TiCoGe (P31m) | PBEsol | net magnetic moment 0.04 μB/atom
(001)-oriented orthorhombic nickel monosilicide surface (Pnma), film thickness 5.5 Å | PBE | work function 4.25 eV; vs experimental value: NiSi (Pnma): work function 4.82 eV
germanium(II) selenide, ultrathin sheet | HSEsol | electron affinity 3.19 eV
HfNbW2C3 (R3m), neutral Nb vacancy, 28-atom cell | r²SCAN | mean outward shift of the defect site's first shell of neighbours 0.045 Å | largest shift of a host atom 0.310 Å
(110)-oriented cubic mercury(II) telluride surface (F-43m), film thickness 11.6 Å | PBEsol | ionization energy 4.83 eV; vs experimental value: HgTe (F-43m): ionisation energy 5.5 eV (photoelectric threshold)
cubic gadolinium hexaboride (Pm-3m), V_B^0 defect, 28-atom supercell | PBEsol | mean outward shift of the defect site's first shell of neighbours -0.056 Å | largest shift of a host atom 0.082 Å
cubic yttrium sesquioxide (Ia-3), V_Y^0 defect (site 1 of 2), 40-atom supercell | PBEsol | mean outward shift of the defect site's first shell of neighbours 0.241 Å | largest shift of a host atom 0.292 Å
orthorhombic BeBrCl (Ima2) | r2SCAN+D3(BJ) | density 2.841 g/cm³ | mean distance to the nearest neighbour 2.080 Å | lattice constant a 5.358 Å | lattice constant b 5.409 Å | lattice constant c 10.03 Å | mean distance from Br to its 2 nearest neighbours 2.190 Å